Relaxed structures from a DFT study of these cases:
- interstitial H in Al3Zr (I4/mmm)
- interstitial H next to a vacancy of Zr in Al3Zr (I4/mmm)
- off-center H on Al's site in Al3Zr (I4/mmm)

They can include metastable forms and reference structures, such as a clean host or a free molecule. Learned potentials proposed many of the starting structures, and made any amorphous part.

A periodic cell (Al149HZr50), relaxed in r2SCAN:
200
Lattice="10.0055 -10.0055 -8.6106 10.0055 10.0055 8.6106 -10.0055 -10.0055 8.6106" pbc="T T T"
Al 8.004 -7.999 -6.436
Al 6.001 -12.01 -4.303
Al 8.004 -10.01 -4.303
Al 6.003 -8.006 -4.308
Al 10.006 -8.006 -4.308
Al 8.004 -6.002 -4.306
Al 12.007 -6.003 -4.306
Al 6.005 -10.008 -2.16
Al 6.003 -6.002 -2.163
Al 10.006 -6.002 -2.163
Zr 4.004 -12.006 -2.041
Zr 4.004 -8.006 -2.045
Zr 8.004 -8.005 -2.045
Zr 3.999 -3.997 -2.047
Zr 8.004 -4.001 -2.048
Zr 12.01 -3.997 -2.047
Zr 15.994 -4.013 -2.038
Al 2 -16.01 0
Al 0.001 -14.004 0
Al 4.002 -14.009 0.003
Al 2.002 -12.005 0.001
Al 6.003 -12.009 0.004
Al 0.001 -10.004 -0.001
Al 4.002 -10.005 0.003
Al 8.004 -10.006 0.002
Al 2.002 -8.005 0
Al 6.003 -8.004 0
Al 10.006 -8.004 0
Al 4.006 -6.003 -0.002
Al 8.004 -6.001 -0.003
Al 12.003 -6.003 -0.002
Al 2 -4.014 -0.002
Al 6.002 -4 -0.003
Al 10.007 -4 -0.003
Al 14.009 -4.014 -0.002
Al 0.017 -2.023 -0.002
Al 3.996 -2.001 -0.002
Al 8.004 -2.001 -0.002
Al 12.012 -2.001 -0.002
Al 15.992 -2.023 -0.002
Al 6 -0.001 -0.002
Al 10.009 -0.001 -0.002
Al 18.01 0.008 0.026
Zr 0 -16.009 2.042
Zr 0 -12.005 2.044
Zr 4.003 -12.006 2.047
Zr 0.001 -8.004 2.045
Zr 4.005 -8.004 2.046
Zr 8.004 -7.999 2.039
Zr 12.004 -8.004 2.046
Zr 4.003 -4.002 2.044
Zr 8.004 -4.001 2.042
Zr 12.006 -4.002 2.044
Zr -0.008 -0.008 2.033
Zr 4 -0.001 2.043
Zr 8.004 -0.001 2.043
Zr 12.009 -0.001 2.043
Zr 16.017 -0.008 2.033
Zr 0.001 -4.009 2.052
Al -2.001 -14.007 2.16
Al 2.002 -14.008 2.168
Al -2.001 -10.005 2.159
Al 2.003 -10.005 2.164
Al 6.007 -10.008 2.174
Al -2.001 -6.003 2.151
Al 2.003 -6.005 2.16
Al 6.003 -6.002 2.161
Al 10.006 -6.002 2.161
Al -2.001 -2.016 2.181
Al 1.998 -2.005 2.152
Al 6.002 -2 2.159
Al 10.007 -2 2.159
Al 14.011 -2.005 2.152
Al 1.997 1.998 2.151
Al 6.002 2 2.167
Al 10.007 2 2.167
Al 14.012 1.998 2.151
Al -4.003 -14.006 4.305
Al 0.001 -14.006 4.305
Al 4.002 -14.006 4.31
Al -2.001 -12.006 4.305
Al 2.005 -12.005 4.306
Al 6.021 -12.011 4.329
Al -4.004 -10.006 4.305
Al 0.002 -10.006 4.305
Al 4.013 -10.008 4.311
Al 8.004 -10.013 4.297
Al -2.001 -8.004 4.305
Al 2.007 -8.008 4.308
Al 6.008 -8.005 4.305
Al 10.001 -8.005 4.305
Al -4.005 -6.007 4.307
Al 0.002 -6.007 4.307
Al 4.005 -6.005 4.307
Al 8.004 -5.993 4.301
Al 12.004 -6.005 4.307
Al -2.001 -4.011 4.311
Al 2.001 -4.003 4.306
Al 6.002 -3.999 4.304
Al 10.007 -3.999 4.304
Al 14.007 -4.003 4.306
Al 0.002 -2.004 4.308
Al 4 -2.001 4.304
Al 8.004 -1.999 4.304
Al 12.009 -2.001 4.304
Al 2.001 -0.002 4.304
Al 6.003 0 4.305
Al 10.006 0 4.305
Al 14.008 -0.002 4.304
Al 4.002 2.001 4.305
Al 8.004 2.003 4.306
Al 12.007 2.001 4.305
Al 6.005 4.002 4.311
Al 10.004 4.002 4.311
Al 14.007 4.003 4.305
Al -4.004 -12.006 6.445
Al 0.002 -12.006 6.445
Al 4.038 -12.004 6.448
Al -4.005 -8.006 6.449
Al 0.003 -8.006 6.449
Al 8.004 -7.968 6.418
Al 3.999 -3.999 6.449
Al 8.004 -3.995 6.447
Al 12.009 -3.999 6.449
Al 4.001 0 6.45
Al 8.004 0.001 6.447
Al 12.007 0 6.45
Al 4.017 -8.011 6.455
Al 11.991 -8.011 6.455
Al -4.002 -4.004 6.454
Al 0 -4.004 6.454
Al -0.002 -0.002 6.45
Al 4.002 4.002 6.457
Al 8.004 4.034 6.457
Al 12.006 4.002 6.457
Zr -6.012 -10.011 6.564
Zr -2.001 -10.006 6.566
Zr 2.009 -10.011 6.564
Zr 6.058 -10.015 6.578
Zr 9.951 -10.015 6.578
Zr -6.006 -6.005 6.569
Zr -2.001 -6.005 6.57
Zr 2.004 -6.005 6.569
Zr 6.001 -5.992 6.565
Zr 10.008 -5.992 6.565
Zr -2.001 -2.003 6.57
Zr 2 -2.001 6.569
Zr 6.002 -1.999 6.565
Zr 10.006 -1.999 6.565
Zr 1.999 1.999 6.565
Zr 6.007 2.005 6.566
Zr 10.002 2.005 6.566
Zr 10.021 5.993 6.573
H 8.004 -10.78 6.941
Al -8.014 -10 8.6
Al 4.012 -10 8.6
Al -6.01 -8.008 8.609
Al -2.001 -8.007 8.611
Al 2.008 -8.008 8.609
Al 6.007 -8.006 8.597
Al 10.002 -8.006 8.597
Al -4.004 -6.005 8.614
Al 0.002 -6.005 8.614
Al 4.004 -6.004 8.611
Al 8.004 -5.997 8.606
Al -2.001 -4.004 8.615
Al 2.001 -4.003 8.614
Al 6.003 -3.999 8.611
Al 0 -2.004 8.615
Al 4.002 -1.999 8.611
Al 8.004 -1.999 8.609
Al 2.001 0 8.613
Al 6.002 0.002 8.609
Al 4.002 2.001 8.61
Al 8.004 1.998 8.61
Al 6.003 4.007 8.608
Al 10.005 4.007 8.608
Al 8.004 6.038 8.588
Zr -6.007 -6.007 10.654
Zr -2.001 -6.006 10.656
Zr 2.004 -6.007 10.654
Zr 6.004 -6.003 10.652
Zr -2.001 -2.004 10.661
Zr 2.001 -2 10.658
Zr 6.003 -2 10.655
Zr 6.003 2.001 10.655
Zr 6.003 5.997 10.663
Al -4.001 -4.003 10.795
Al -0.001 -4.003 10.795
Al 4.001 -4.002 10.778
Al -0.003 -0.002 10.785
Al 4.001 0.001 10.775
Al 4 4 10.771
Al 2.001 -4.001 12.921
Al -0.018 -2.006 12.939
Al 3.998 -2 12.917
Al 1.991 -0.002 12.922
Al 3.996 1.998 12.918
Al -2.001 -3.995 12.951
Al 1.965 -1.999 15.059
